Within SevenNet-0 (machine-learned potential), orthorhombic InCsBr₃ (space group Imm2) (remark: without LO-TO splitting) is found to have a top optical phonon of 221 cm-1.
Cd3Be2SSe4 (space group R3m) was studied in PBEsol (remark: without LO-TO splitting), where its top optical phonon equals 544 cm-1.
Within r2SCAN+D3(BJ), trigonal Bi₂In₂Se₅ (space group P3̄m1) (under biaxial strain of -3% in the (0001) plane) (remark: without LO-TO splitting) is found to have a top optical phonon of 186 cm-1.
orthorhombic Co₂Ca₂BSi (space group Immm) (under biaxial strain of -2% in the (100) plane) was studied in r²SCAN (remark: without LO-TO splitting), where its top optical phonon equals 863 cm-1.